Calculated properties

the reaction cyclo[C(CH3)(NCH3)N(CH3)Si]* → SiC(CH3)(NCH3)2* on Ru(10-11); harmonic transition-state theory on optB88-vdW//rev-vdW-DF2 (remark: the same calculation in rev-vdW-DF2 missed its lab check on barriers; only an estimate, as no saddle converged; further bonds break past the saddle); base-10 logarithm of the reverse reaction rate constant in s⁻¹ at 300 °C: 2.4
N2O(ads) → N2(ads) + O(ads) on the Mo(110) surface; harmonic transition-state theory on r²SCAN+rVV10//rev-vdW-DF2 (remark: the same calculation in rev-vdW-DF2 missed its lab check on barriers; it probably has a faster way to split; no saddle, as the path falls straight to the products; a reactant or product has no intact minimum); base-10 logarithm of the per-site reverse rate constant in s⁻¹ at 300 °C and unit coverages: -17.2